Relaxed structures from a DFT study of the aqueous cleavage of the Sn-O bond of SnF3-OSi(OH)3 (a cluster model of a silicate of Sn) by HF; 3 further explicit waters

They can include metastable forms and fragments. Learned potentials proposed many of the starting structures.

The reactants' complex (4 F, 10 H, 7 O, 1 Si and 1 Sn atoms, singlet), relaxed in B3LYP-D4 in a continuum of water:
23
pbc="F F F"
O 1.45 -0.795 1.797
Si 1.837 0.13 0.491
O 3.362 -0.288 0.089
O 1.721 1.748 0.812
O 0.737 -0.152 -0.639
Sn -0.98 0.635 -1.303
F -2.663 1.477 -1.918
F -0.237 0.865 -3.124
F -1.817 0.516 0.534
F -1.34 -3.043 -0.062
O -1.663 -1.311 -1.797
O -0.241 2.609 -0.754
O -1.084 -1.647 1.821
H 2.067 -0.908 2.536
H 3.841 0.236 -0.57
H 2.302 2.192 1.448
H -1.189 -2.363 0.943
H -1.544 -2.055 -1.086
H -2.571 -1.368 -2.143
H -0.898 3.226 -0.385
H 0.504 2.53 -0.093
H -1.48 -0.801 1.481
H -0.115 -1.434 1.923

The products' complex (4 F, 10 H, 7 O, 1 Si and 1 Sn atoms, singlet), relaxed in B3LYP-D4 in a continuum of water:
23
pbc="F F F"
O 0.681 -1.459 1.016
Si 1.357 -1.808 -0.447
O 2.068 -3.269 -0.519
O 2.545 -0.695 -0.652
O 0.153 -1.731 -1.527
Sn -2.186 1.275 0.253
F -3.903 0.471 -0.309
F -2.955 1.978 1.935
F -2.476 2.983 -0.7
F -1.238 0.519 -1.342
O -0.283 1.866 0.972
O -1.758 -0.553 1.305
O 1.747 1.952 -0.527
H 1.238 -1.339 1.802
H 1.524 -4.071 -0.547
H 3.219 -0.832 -1.336
H 2.095 1.034 -0.616
H -0.419 -0.928 -1.517
H -0.274 2.672 1.518
H -0.82 -0.914 1.221
H -2.367 -1.289 1.12
H 0.532 1.908 0.324
H 1.519 2.231 -1.428

An intermediate (4 F, 10 H, 7 O, 1 Si and 1 Sn atoms, singlet), relaxed in B3LYP-D4 in a continuum of water:
23
pbc="F F F"
O -0.728 1.816 1.185
Si 0.497 0.791 1.597
O -0.011 -0.401 2.622
O 1.635 1.732 2.29
O 0.954 0.04 0.261
Sn 0.602 -1.655 -0.756
F 0.161 -3.388 -1.61
F 2.475 -2.262 -0.509
F 1.012 -0.781 -2.511
F -1.363 -1.171 -0.959
O -1.78 1.347 -1.175
O 0.081 -2.606 1.144
O 0.093 1.736 -2.803
H -1.06 2.486 1.803
H -0.293 -0.22 3.531
H 2.418 1.32 2.687
H -1.758 0.343 -1.123
H -1.033 1.584 -1.876
H -1.448 1.652 -0.274
H -0.707 -3.179 1.134
H -0.05 -1.929 1.866
H -0.198 1.904 -3.713
H 0.5 0.838 -2.81

An intermediate (4 F, 10 H, 7 O, 1 Si and 1 Sn atoms, singlet), relaxed in B3LYP-D4 in a continuum of water:
23
pbc="F F F"
O -1.841 1.084 2.597
Si -1.932 0.003 1.384
O -1.922 -1.547 1.886
O -3.318 0.138 0.551
O -0.62 0.285 0.389
Sn 1.401 0.411 1.027
F 3.265 0.462 1.679
F 1.755 1.725 -0.4
F 0.792 1.795 2.34
F 0.907 -1.038 2.305
O 1.928 -1.124 -0.368
O -0.961 0.352 -2.024
O 1.431 -0.6 -2.879
H -0.977 1.532 2.715
H -1.069 -1.855 2.237
H -3.652 1.017 0.315
H -0.775 0.329 -0.714
H 1.757 -0.945 -1.351
H 1.576 -2.009 -0.167
H -1.109 1.264 -2.325
H -0.116 0.053 -2.449
H 2.053 0.035 -3.271
H 1.425 -1.366 -3.479

The reactants' complex (4 F, 10 H, 7 O, 1 Si and 1 Sn atoms, singlet), relaxed in B3LYP-D4 in a continuum of water:
23
pbc="F F F"
O 1.536 -0.624 1.897
Si 1.769 0.222 0.5
O 3.239 -0.104 -0.131
O 1.554 1.823 0.85
O 0.662 -0.13 -0.603
Sn -1.044 0.641 -1.307
F -2.748 1.382 -1.985
F -0.262 0.903 -3.108
F -1.906 0.509 0.507
F -1.185 -3.055 0.027
O -1.656 -1.344 -1.809
O -0.448 2.637 -0.683
O -1.053 -1.606 1.886
H 2.18 -1.3 2.159
H 4.038 0.029 0.402
H 1.946 2.232 1.637
H -1.103 -2.412 0.916
H -1.488 -2.055 -1.107
H -2.571 -1.45 -2.124
H 0.338 2.576 -0.067
H -0.215 3.261 -1.393
H -1.477 -0.789 1.525
H -0.107 -1.345 2.013

The reactants' complex (4 F, 10 H, 7 O, 1 Si and 1 Sn atoms, singlet), relaxed in B3LYP-D4 in a continuum of water:
23
pbc="F F F"
O 1.184 -1.028 1.938
Si 1.488 -1.48 0.379
O 0.844 -2.943 0.02
O 3.118 -1.584 0.276
O 0.846 -0.314 -0.531
Sn -0.75 -0.102 -1.707
F 0.254 -0.228 -3.409
F -2.42 0.321 -2.678
F -1.177 -2.059 -1.656
F 0.368 2.872 0.747
O -1.981 0.138 0.063
O -0.322 2.019 -1.661
O -0.499 1.031 2.079
H 1.541 -1.536 2.682
H 0.044 -2.917 -0.544
H 3.505 -2.003 -0.508
H 0.038 2.132 1.35
H -2.8 0.651 -0.057
H 0.154 0.286 2.188
H -1.005 2.606 -2.031
H -0.058 2.393 -0.776
H -0.853 1.249 2.957
H -1.518 0.495 0.878
